Calculated properties

Compound  Theory  Result
H2N-Si-O-Si(O)-OH dimer structure at a strain of −1%  VASP (PBE, half hole)  Si 2p core-level shift of the left atom 1.42 eV; 2p core-level shift (CLS) of the right-hand silicon atom 2.13 eV
F–Si–Si(O)(O)–CH3 dimer (strain ε = −1%)  VASP (PBE, initial state)  Si 2p core-level shift of the left atom 0.71 eV; 2p core-level shift (CLS) of the right-hand silicon atom 1.13 eV
HS-Si-Si(O)(O)-Cl dimer structure (ε = −0.5%)  VASP (PBE, initial state)  Si 2p core-level shift of the left atom 0.33 eV
Si–CH2–Si dimer bearing HO on the left Si atom and SH on the right  r²SCAN ΔSCF with a full core hole  Si 2p core-level shift of the left atom 0.69 eV; 2p core-level shift (CLS) of the right-hand silicon atom 0.92 eV
surface with H2N–Si(CH2)–O–Si–F dimers at a strain of +0.5%  r²SCAN ΔSCF with a full core hole  Si 2p core-level shift of the left atom 1.46 eV; 2p core-level shift (CLS) of the right-hand silicon atom 1.98 eV
H–Si–Si–NH2 dimers at +0.5% strain  r²SCAN ΔSCF with a full core hole  Si 2p core-level shift of the left atom 0.24 eV; 2p core-level shift (CLS) of the right-hand silicon atom 0.60 eV
HS–Si–NH–Si(O)–PH2 dimers  Quantum ESPRESSO (PBE, equivalent core)  Si 2p core-level shift of the left atom 1.17 eV; 2p core-level shift (CLS) of the right-hand silicon atom 1.43 eV
HO–Si–CH2–Si–F dimers at +0.5% strain  r²SCAN ΔSCF with a full core hole  Si 2p core-level shift of the left atom 0.81 eV; 2p core-level shift (CLS) of the right-hand silicon atom 1.33 eV
H3CO–Si(O)–Si–OH surface dimer  VASP (PBE, initial state)  Si 2p core-level shift of the left atom 0.63 eV
CH2-bridged silicon dimer terminated by HS (left) and NH2 (right) at a strain of −1%  Quantum ESPRESSO (PBE, equivalent core)  Si 2p core-level shift of the left atom 0.75 eV; 2p core-level shift (CLS) of the right-hand silicon atom 0.77 eV
HS–Si–Si(O)(O)–CH3 surface dimer under −0.5% strain  r²SCAN ΔSCF with a full core hole  Si 2p core-level shift of the left atom 0.74 eV
H-Si(O)(O)-Si-CCH surface dimer at ε = −0.5%  VASP (PBE, initial state)  Si 2p core-level shift of the left atom 1.14 eV; 2p core-level shift (CLS) of the right-hand silicon atom 0.12 eV
H3CO–Si–Si(CH2)–CH3 dimers at +1% strain  Quantum ESPRESSO (PBE, equivalent core)  Si 2p core-level shift of the left atom 0.86 eV; 2p core-level shift (CLS) of the right-hand silicon atom 0.17 eV